Simulation summary

hexagonal LiVTe2 (P63/mmc) (in the LiNbTe2 lattice) was studied in PBEsol, where its elastic constant C33 equals 64.94 GPa, its elastic constant C44 equals 26.90 GPa, its Poisson's ratio (Hill average) equals 0.216, its longitudinal speed of sound in a polycrystal equals 3.727 km/s, its transverse speed of sound in a polycrystal equals 2.242 km/s and its elastic Debye temperature equals 263.4 K.

rhombohedral YSc3O6 (R-3) was studied in PBEsol, where its elastic constant C33 equals 197.8 GPa, its elastic constant C44 equals 59.81 GPa, its Poisson's ratio (Hill average) equals 0.272, its longitudinal speed of sound in a polycrystal equals 7.786 km/s, its transverse speed of sound in a polycrystal equals 4.359 km/s and its elastic Debye temperature equals 614.2 K.

Within PBEsol, tetragonal Sc2Ir3PdSi4 (P-4m2) (in the La2Ir3PdSi4 lattice) is found to have an elastic constant C33 of 179.4 GPa, an elastic constant C44 of 31.07 GPa, a Poisson's ratio (Hill average) of 0.382, a longitudinal speed of sound in a polycrystal of 4.157 km/s, a transverse speed of sound in a polycrystal of 1.815 km/s and an elastic Debye temperature of 235.2 K.

Within PBEsol, rhombohedral MgSc4Ir2 (R-3m) is found to have an elastic constant C33 of 143.6 GPa, an elastic constant C44 of 36.49 GPa, a Poisson's ratio (Hill average) of 0.393, a longitudinal speed of sound in a polycrystal of 4.431 km/s, a transverse speed of sound in a polycrystal of 1.857 km/s and an elastic Debye temperature of 233.3 K.

Within HSE06, tetragonal Co4Zn3Sn (I4/mmm) is found to have an elastic constant C33 of 263.6 GPa, an elastic constant C44 of 123.7 GPa, a Poisson's ratio (Hill average) of 0.266, a longitudinal speed of sound in a polycrystal of 5.678 km/s, a transverse speed of sound in a polycrystal of 3.205 km/s and an elastic Debye temperature of 460.6 K.

Within HSE06, hexagonal NbRuCo (P63/mmc) is found to have an elastic constant C33 of 473.1 GPa, an elastic constant C44 of 98.68 GPa, a Poisson's ratio (Hill average) of 0.301, a longitudinal speed of sound in a polycrystal of 6.559 km/s, a transverse speed of sound in a polycrystal of 3.502 km/s and an elastic Debye temperature of 490.5 K.

Within r2SCAN, tetragonal Ta5Se4 (I4/m) is found to have an elastic constant C33 of 243.7 GPa, an elastic constant C44 of 82.44 GPa, a Poisson's ratio (Hill average) of 0.319, a longitudinal speed of sound in a polycrystal of 4.256 km/s, a transverse speed of sound in a polycrystal of 2.194 km/s and an elastic Debye temperature of 276.4 K.

tetragonal EuNiGa6 (P4/mmm) was studied in HSE06, where its elastic constant C33 equals 150.3 GPa, its elastic constant C44 equals 32.52 GPa, its largest spin moment on one atom equals 6.967 μB, its Poisson's ratio (Hill average) equals 0.268, its longitudinal speed of sound in a polycrystal equals 4.232 km/s and its transverse speed of sound in a polycrystal equals 2.383 km/s.

Within PBEsol, La4Tl2O (I4/mmm) is found to have an elastic constant C33 of 68.49 GPa, an elastic constant C44 of 11.10 GPa, a Poisson's ratio (Hill average) of 0.345, a longitudinal speed of sound in a polycrystal of 3.253 km/s, a transverse speed of sound in a polycrystal of 1.580 km/s and an elastic Debye temperature of 172.6 K.

Within r2SCAN, CaHfCl6 (R-3) is found to have an elastic constant C33 of 40.68 GPa, an elastic constant C44 of 19.52 GPa, a Poisson's ratio (Hill average) of 0.219, a longitudinal speed of sound in a polycrystal of 3.331 km/s, a transverse speed of sound in a polycrystal of 1.998 km/s and an elastic Debye temperature of 219.8 K.

Within r2SCAN, hexagonal MoPd5 (P-62m) is found to have an elastic constant C33 of 371.3 GPa, an elastic constant C44 of 32.27 GPa, a Poisson's ratio (Hill average) of 0.380, a longitudinal speed of sound in a polycrystal of 4.963 km/s, a transverse speed of sound in a polycrystal of 2.181 km/s and an elastic Debye temperature of 298.4 K.

Within PBEsol, hexagonal Eu2Zn2GeSn (P-6m2) is found to have an elastic constant C33 of 43.37 GPa, an elastic constant C44 of 50.90 GPa, a largest spin moment on one atom of 6.799 μB, a Poisson's ratio (Hill average) of 0.207, a longitudinal speed of sound in a polycrystal of 3.630 km/s and a transverse speed of sound in a polycrystal of 2.207 km/s.

CsGeBiBr6 (P312) was studied in HISS, where its elastic constant C33 equals 11.44 GPa, its elastic constant C44 equals 4.61 GPa, its Poisson's ratio (Hill average) equals 0.352, its longitudinal speed of sound in a polycrystal equals 2.044 km/s, its transverse speed of sound in a polycrystal equals 0.977 km/s and its elastic Debye temperature equals 94.01 K.

Within PBEsol, tetragonal FeRh2Al3 (P4/mmm) is found to have an elastic constant C33 of 358.7 GPa, an elastic constant C44 of 128.9 GPa, a Poisson's ratio (Hill average) of 0.253, a longitudinal speed of sound in a polycrystal of 7.003 km/s, a transverse speed of sound in a polycrystal of 4.029 km/s and an elastic Debye temperature of 573.4 K.

tetragonal TaCoGe2 (P4/nmm) was studied in HSE06, where its elastic constant C33 equals 291.7 GPa, its elastic constant C44 equals 136.6 GPa, its Poisson's ratio (Hill average) equals 0.240, its longitudinal speed of sound in a polycrystal equals 5.565 km/s, its transverse speed of sound in a polycrystal equals 3.255 km/s and its elastic Debye temperature equals 441.3 K.

Within PBEsol, tetragonal TaPt2Al5 (I4/mmm) (in the TaNi2Al5 lattice) is found to have an elastic constant C33 of 316.6 GPa, an elastic constant C44 of 139.7 GPa, a Poisson's ratio (Hill average) of 0.326, a longitudinal speed of sound in a polycrystal of 5.806 km/s, a transverse speed of sound in a polycrystal of 2.950 km/s and an elastic Debye temperature of 411.4 K.